Relaxed structures from a DFT study of interstitial O near the interface of monoclinic HfO2(001) on amorphous SiO2

They can include metastable forms and reference structures, such as a clean host or a free molecule. Learned potentials proposed many of the starting structures, and made any amorphous part.

A periodic cell (Hf100O357Si78, charge -1, net moment 1 μB), relaxed in HSE06:
535
Lattice="11.5873 11.5557 0 -11.3424 11.5557 0 0 0 26.6217" pbc="T T T"
O 2.84 8.611 0.044
O -0.777 13.375 0.041
O 3.117 20.042 0.043
O -0.974 1.789 0.122
O 0.49 4.055 0.066
O 7.984 8.793 0.115
O -3.511 8.951 0.129
O -8.047 11.271 0.094
O 1.467 18.195 0.116
O 1.169 6.702 0.233
O 3.46 11.276 0.155
O 6.279 15.57 0.302
O -5.213 15.7 0.309
O -1.893 5.27 0.501
O 0.577 9.29 0.535
O -8.57 13.821 0.521
Hf 3.793 18.051 0.506
O 0.794 20.781 0.508
O -5.919 6.987 0.552
O 7.603 11.812 0.606
O 2.958 13.993 0.588
O -1.713 16.806 0.554
O 5.454 7.023 0.734
Hf 5.716 11.351 0.704
O -3.897 11.796 0.723
Hf -5.802 11.429 0.783
Hf 3.545 6.785 0.921
Hf -1.476 9.021 1.001
Hf -1.314 20.526 0.974
Hf 0.972 13.739 1.146
Hf 0.781 2.2 1.235
Hf -3.6 16.027 1.242
Hf -3.733 4.437 1.265
Hf 9.248 12.324 1.435
Hf -2.175 12.35 1.398
Hf 4.86 14.649 1.411
Hf -6.631 14.757 1.4
Hf 2.417 10.096 1.524
Hf 0.294 17.102 1.546
Hf 0.105 5.566 1.595
Hf -4.652 7.964 1.633
Hf -9.029 10.031 1.558
Hf 6.832 7.955 1.683
O 3.604 4.911 1.764
O -10.136 11.838 1.787
O 1.339 11.855 1.808
O -3.029 14.233 1.804
O 3.792 16.484 1.762
O -5.627 9.682 1.883
O 5.883 9.686 1.938
O 8.455 14.218 1.854
O -0.851 7.334 2.02
O -0.666 18.876 1.988
O -3.734 6.156 2.447
O -1.334 10.68 2.423
O 10.13 10.656 2.397
O -5.867 13.023 2.387
O 0.901 3.757 2.547
O 3.284 8.337 2.545
O 5.66 12.984 2.482
O 1.05 15.317 2.484
O -3.597 17.698 2.463
O -8.208 8.406 2.617
O 8.645 8.628 2.719
O -2.867 8.653 2.718
O -7.565 10.984 2.746
O -0.51 13.287 2.713
O -0.635 1.72 2.753
O 1.638 6.252 2.843
O 3.868 10.941 2.815
O -5.043 15.565 2.826
O 6.457 15.561 2.853
O 1.739 17.793 2.858
O -1.162 5.093 3.23
O -7.813 14.403 3.23
O -0.997 16.649 3.204
O 1.254 9.728 3.278
O -3.165 12.121 3.308
O 8.282 12.086 3.311
O 3.68 14.392 3.25
O 1.349 21.277 3.258
O -5.605 7.546 3.431
O 5.885 7.548 3.489
Hf 2.612 4.617 3.701
Hf -1.985 6.956 3.709
Hf -6.642 9.318 3.729
Hf -11.115 11.53 3.652
Hf 0.348 11.55 3.653
Hf -4.181 13.838 3.687
Hf 7.267 13.819 3.723
Hf 2.755 16.176 3.667
Hf -1.816 18.489 3.698
Hf 4.84 9.328 3.754
Hf -7.37 12.605 4.036
Hf 1.757 7.93 4.12
Hf -2.8 10.296 4.098
Hf 8.672 10.266 4.11
Hf 4.109 12.59 4.06
Hf -0.462 14.892 4.116
Hf 1.91 19.467 4.112
Hf -0.608 3.336 4.164
Hf -5.158 5.678 4.167
Hf -5.022 17.228 4.179
O -9.399 12.325 4.42
O 2.068 12.331 4.429
O -2.596 3.015 4.539
O 4.322 5.371 4.489
O -4.81 10.017 4.456
O 6.66 10.001 4.485
O -2.473 14.602 4.495
O 4.446 16.921 4.501
O -0.249 7.55 4.572
O -0.116 19.111 4.568
O -5.476 12.865 5.038
O 1.304 3.628 5.106
O -3.258 5.918 5.115
O -0.92 10.542 5.058
O 10.546 10.543 5.053
O 5.996 12.852 5.098
O 1.436 15.184 5.077
O -3.117 17.479 5.109
O -7.808 8.228 5.178
O 3.634 8.237 5.155
O -7.095 10.71 5.338
O -0.188 13.015 5.331
O -0.304 1.457 5.35
O 2.069 6.064 5.421
O -2.518 8.374 5.374
O 4.387 10.703 5.369
O -4.726 15.323 5.385
O 6.73 15.318 5.405
O 2.197 17.626 5.424
O -2.382 19.93 5.381
O 1.362 8.959 5.925
O -3.185 11.286 5.932
O 8.287 11.281 5.938
O -7.743 13.599 5.905
O 3.723 13.589 5.927
O -0.831 15.934 5.938
O 1.493 20.528 5.907
O -0.965 4.384 5.96
O -5.509 6.603 6.039
O 5.962 6.588 6.051
Hf 1.597 1.73 6.287
Hf -2.981 4.047 6.35
Hf -0.616 8.619 6.339
Hf -5.186 10.953 6.283
Hf 6.287 10.955 6.31
Hf 1.717 13.291 6.279
Hf -2.84 15.608 6.33
Hf -0.478 20.173 6.337
Hf 3.931 6.353 6.372
Hf 4.053 17.908 6.379
Hf -8.358 9.646 6.74
Hf 3.102 9.648 6.745
Hf -1.436 11.968 6.706
Hf 10.028 11.966 6.715
Hf -6.018 14.304 6.715
Hf 5.443 14.3 6.739
Hf 0.773 5.061 6.787
Hf -3.769 7.344 6.786
Hf 0.898 16.617 6.773
Hf -3.637 18.9 6.787
O 2.134 11.439 7.049
O 4.372 4.532 7.147
O -4.752 9.121 7.107
O 6.722 9.117 7.123
O -9.324 11.441 7.052
O -2.371 13.786 7.127
O -0.151 6.853 7.242
O 9.095 13.784 7.15
O 4.498 16.087 7.16
O -0.023 18.408 7.238
O 1.649 3.352 7.714
O -0.587 10.276 7.652
O -5.134 12.602 7.658
O 6.332 12.597 7.692
O 1.773 14.912 7.709
O -0.462 21.83 7.651
O -2.899 5.656 7.77
O -7.466 7.958 7.778
O 4 7.956 7.767
O -2.769 17.21 7.758
O -6.68 10.518 7.93
O 4.785 10.514 7.947
O 0.107 1.284 7.957
O 2.45 5.913 8.043
O -2.112 8.193 8.036
O 0.226 12.845 7.952
O -4.316 15.178 7.987
O 7.146 15.174 8.005
O 2.572 17.472 8.048
O -1.985 19.744 8.047
O 2.008 9.299 8.514
O -2.512 11.638 8.523
O 8.948 11.628 8.53
O -7.062 13.986 8.535
O 2.121 20.85 8.504
O -0.316 4.702 8.62
O 4.403 13.986 8.561
O -0.188 16.26 8.612
O -4.805 7.033 8.68
O 6.667 7.031 8.682
Hf -5.798 8.808 8.939
Hf 5.67 8.803 8.946
Hf -10.378 11.106 8.878
Hf 1.087 11.112 8.877
Hf -3.43 13.426 8.896
Hf 8.031 13.417 8.909
Hf 3.325 4.207 8.971
Hf 3.442 15.764 8.976
Hf -1.235 6.51 9.062
Hf -1.108 18.064 9.068
Hf 4.823 12.147 9.3
Hf -6.639 12.152 9.281
Hf 0.156 2.89 9.371
Hf -4.374 5.205 9.434
Hf -2.088 9.833 9.359
Hf 9.372 9.825 9.369
Hf 0.281 14.452 9.371
Hf -4.239 16.757 9.419
Hf 2.488 7.551 9.453
Hf 2.608 19.111 9.454
O -4.075 9.544 9.733
O -8.635 11.807 9.673
O 2.824 11.817 9.676
O 7.387 9.533 9.751
O -1.829 2.426 9.881
O 0.525 7.097 9.928
O -1.706 14 9.869
O -6.245 16.451 9.864
O 5.207 16.454 9.87
O 0.644 18.663 9.935
O -0.211 10.134 10.211
O -0.094 21.685 10.215
O 2.013 3.183 10.301
O -4.759 12.403 10.255
O 6.706 12.397 10.277
O 2.138 14.739 10.313
O -2.513 5.378 10.393
O -7.046 7.741 10.395
O 4.422 7.739 10.392
O -2.381 16.919 10.369
O -6.327 10.235 10.517
O 5.135 10.23 10.526
O -4.01 14.85 10.522
O 7.453 14.844 10.537
O 0.464 0.989 10.551
O 2.833 5.601 10.636
O 0.582 12.55 10.557
O 2.943 17.164 10.646
O -1.775 7.915 10.729
O -1.66 19.464 10.757
O 2.107 8.832 11.111
O -2.496 10.953 11.146
O -7.028 13.192 11.059
O 4.436 13.17 11.09
O 2.228 20.404 11.107
O 8.966 10.955 11.153
O -0.219 3.868 11.253
O -0.092 15.44 11.254
O -4.76 6.122 11.508
Hf -9.024 12.778 11.522
Hf 2.436 12.77 11.533
O -4.623 17.689 11.533
Hf -2.257 3.619 11.581
Hf 4.715 5.93 11.622
Hf -4.406 10.467 11.608
Hf 7.054 10.473 11.615
Hf -2.13 15.201 11.572
Hf 4.821 17.494 11.627
Hf 0.11 8.252 11.711
Hf 0.223 19.82 11.718
Hf -0.711 11.535 11.842
Hf 10.751 11.542 11.841
Hf -5.221 13.769 11.787
Hf 6.245 13.763 11.803
Hf -7.623 9.486 11.896
Hf 3.844 9.471 11.904
Hf 1.539 4.603 12.023
Hf 1.672 16.158 12.039
Hf -3.063 7.028 12.359
O -3.954 8.76 12.37
O 7.511 8.782 12.409
O 3.006 11.14 12.35
O -8.444 11.16 12.359
Hf -2.955 18.611 12.436
O -6.333 15.436 12.49
O 5.118 15.419 12.489
O 1.457 6.871 12.572
O 1.567 18.461 12.597
O -0.447 9.837 12.717
O -0.315 21.411 12.729
O 2.532 2.911 12.833
O -1.705 13.218 12.798
O 9.743 13.207 12.821
O 7.312 12.236 12.901
O -4.139 12.252 12.875
O 2.657 14.456 12.856
O -7.466 7.738 13.003
O 3.999 7.71 13.002
O 7.726 14.636 13.047
O -3.728 14.65 13.021
O -2.126 4.948 13.059
O -6.017 10.54 13.098
O 5.441 10.519 13.1
O -2.012 16.533 13.075
O 0.689 0.686 13.152
O -0.991 7.071 13.179
O 0.81 12.215 13.171
O -0.882 18.655 13.217
O 3.281 5.389 13.271
O 3.396 16.98 13.271
Si -7.363 14.703 13.537
Si 4.116 14.668 13.548
Si 2.711 6.881 13.587
O -6.577 13.196 13.587
O 4.898 13.166 13.633
Si -3.095 13.289 13.636
Si 2.832 18.473 13.598
O 0.461 4.785 13.653
Si 8.353 13.273 13.665
O 0.577 16.353 13.654
Si -0.9 5.575 13.924
Si -0.775 17.151 13.939
Si -6.318 11.657 14.231
O -3.42 6.895 14.332
O 1.601 9.827 14.28
Si 5.153 11.612 14.257
O 1.738 21.432 14.295
O -3.327 18.52 14.422
Si -10.629 11.333 14.476
Si 0.827 11.287 14.484
O 4.02 15.136 15.041
O 2.297 7.404 15.063
O -0.679 11.025 15.074
O -7.532 11.132 15.115
O 3.916 11.07 15.099
O 10.806 11.069 15.088
O -7.497 15.089 15.058
O 2.442 19.017 15.078
O -3.146 13.308 15.261
O 8.279 13.266 15.289
O 6.259 11.784 15.413
O -5.202 11.895 15.359
O -1.129 5.329 15.512
Si 1.614 8.796 15.541
O -2.479 9.08 15.461
O 9.024 9.139 15.493
O -0.977 16.925 15.534
Si 1.767 20.413 15.564
Si -3.25 7.662 15.716
O -9.829 12.034 15.719
O 1.629 11.951 15.748
Si -3.092 19.291 15.802
O 0.072 8.65 15.973
Si -1.125 9.756 15.987
O 0.231 20.259 16.018
Si -0.967 21.367 16.022
Si -4.475 13.046 16.204
O -4.708 7.948 16.325
Si 2.896 11.114 16.332
Si -8.569 11.212 16.33
Si 6.984 12.941 16.263
O -5.354 14.409 16.39
O 6.86 8.072 16.534
O 6.04 14.255 16.476
Si 4.658 15.117 16.509
Si -6.761 15.227 16.472
O 4.73 5.259 16.724
O 2.462 9.579 16.686
O -8.986 9.675 16.703
O -2.467 6.889 16.94
O 4.872 16.669 16.867
Si -1.259 5.821 17.041
O -2.255 18.516 16.986
Si -1.075 17.419 17.065
O 3.505 14.474 17.429
O 0.145 6.492 17.482
O -1.334 10.266 17.486
O 10.168 10.329 17.52
O -7.798 14.631 17.546
O 0.348 18.046 17.522
O -6.903 7.731 17.567
O 3.519 11.842 17.616
O -7.996 11.994 17.607
O 4.637 7.791 17.698
Si -5.434 8.439 17.657
O -5.293 10.043 17.696
O 7.335 12.362 17.727
O -4.214 12.452 17.68
Si 4.224 6.239 17.917
Si 6.126 8.417 17.911
Si 4.368 17.74 17.97
O 2.642 6.169 18.126
O -1.502 4.691 18.222
O 6.247 9.999 18.158
O -1.368 16.284 18.224
O 2.805 17.55 18.262
Si 3.175 13.224 18.392
Si -8.305 13.374 18.408
Si -4.566 11.161 18.621
O 1.463 1.891 18.739
Si 1.166 6.336 18.714
O 1.619 13.172 18.799
Si 1.332 17.901 18.79
Si 7.049 11.214 18.862
Si -1.564 10.551 19.041
O -4.787 7.945 19.063
Si 10.068 10.635 19.086
O 5.005 5.676 19.213
O 6.697 7.695 19.259
O -3.155 10.729 19.29
O 5.253 17.389 19.267
O -0.71 11.872 19.409
O 10.897 11.978 19.384
O 8.496 10.78 19.456
O 0.742 5.031 19.562
O 4.178 13.416 19.616
O 1.392 19.279 19.609
Si -0.751 4.414 19.668
O 1.037 7.615 19.668
O -7.425 13.389 19.745
Si -0.672 15.933 19.676
O 0.745 16.72 19.729
O -5.65 11.428 19.781
Si 0.39 12.972 19.838
Si 0.347 1.547 19.868
O -1.049 9.287 19.925
O -0.406 14.364 19.893
O -0.599 20.994 19.945
Si -5.231 6.732 20.024
O -0.565 2.865 20.074
Si 6.145 6.418 20.078
O 6.101 11.698 20.079
O -3.919 5.87 20.35
O 1.383 10.035 20.449
O -9.657 10.137 20.448
O -3.977 16.978 20.367
Si 0.368 8.779 20.526
Si 0.839 20.487 20.494
Si -6.581 12.384 20.677
Si 5.29 12.962 20.674
O -1.523 5.15 20.895
O 6.469 14.053 20.909
O -1.566 16.386 20.95
O -10.198 12.578 21.199
O 1.058 12.507 21.26
O -5.964 7.257 21.384
O 3.416 11.056 21.367
O 5.424 6.785 21.488
O -7.708 11.582 21.549
O -5.51 13.239 21.516
Si -2.953 5.44 21.568
Si 1.79 11.095 21.599
Si -9.305 11.258 21.578
Si -3.028 16.526 21.594
O 5.535 16.247 21.826
O -6.115 15.717 22.002
O 0.691 20.023 22.042
O 0.223 8.337 22.082
O 4.46 12.938 22.083
O -3.597 15.097 22.168
Si 6.569 15.05 22.175
O -3.522 4.088 22.287
Si -5.102 14.516 22.393
Si 5.2 17.689 22.473
Si 5.004 5.663 22.575
O -3.003 6.627 22.681
O -3.073 17.678 22.753
O 3.667 17.712 22.945
O 1.324 10.507 23.038
O -9.777 10.618 23.01
O 3.503 5.761 23.094
Si 0.455 9.184 23.446
Si 0.881 20.871 23.403
Si 4.47 13.791 23.476
O 6.041 14.287 23.522
O 3.597 15.148 23.534
O -5.434 6.261 23.761
O -5.3 13.988 23.917
O -5.39 17.379 23.873
O -0.564 21.311 23.945
Si -3.984 6.912 23.958
O -0.972 9.629 24.037
Si -3.988 18.123 24.034
O 1.584 16.642 24.136
Si 3.179 16.617 24.055
O -4.211 8.465 24.249
O 7.122 8.14 24.256
O -0.909 12.161 24.32
O 10.264 12.205 24.337
O 0.08 14.497 24.331
O -0.274 2.955 24.437
O 1.67 4.632 24.375
O 8.294 10.371 24.512
O 3.735 12.827 24.522
Si 3.183 5.122 24.557
O 1.176 8.319 24.602
O -3.231 10.762 24.639
O -7.816 12.934 24.607
O 1.511 19.965 24.584
O -0.853 16.901 24.716
O -0.784 5.481 24.767
Si 9.824 10.714 24.806
Si -1.648 10.831 24.861
Si -6.551 13.943 24.919
O -7.233 15.395 24.921
Si 0.415 15.944 24.969
Si 0.29 4.329 25.082
Si -0.385 1.577 25.222
O -3.332 6.166 25.24
Si -0.009 13.149 25.197
Si 7.295 9.37 25.311
Si -4.169 9.64 25.362
O -3.285 17.58 25.398
O 3.788 17.015 25.488
O 3.429 6.172 25.697
O -10.222 12.611 25.678
Si -1.81 6.212 25.778
O 5.963 10.127 25.752
O -5.562 10.299 25.763
O 1.467 12.779 25.794
Si -1.715 17.702 25.801
Si -8.59 12.608 25.996
O -1.155 19.177 26.023
O -1.313 7.692 26.075
Si 3.377 12.777 26.115
Si 1.325 8.181 26.203
Si 1.584 19.716 26.175
O 10.025 10.692 26.414
O -6.151 13.371 26.399
O -1.467 10.799 26.477
O 5.029 13.137 26.575
O 0.692 15.68 26.569
